Computed values

Compound & System & Functional & Remark & V_8 − V_7 (mean electrostatic potential at each layer's atoms, layers numbered from the bottom) [mV] \\
\hline
multilayer MoSe$_2$ with 8 layers in the AbA-BcB-CaC-AbA-BcB-CaC-AbA-BcB configuration & stacking sequence read from the bottom up, capital letters denote anions & LDA & not checked against measurements & -81.3 \\
multilayer WSe$_2$ with 8 layers in the AbA-BcB-CaC-AbA-BcB-CaC-AbA-BcB configuration & stacking sequence read from the bottom up, capital letters denote anions & rev-vdW-DF2 & not checked against measurements & -62.4 \\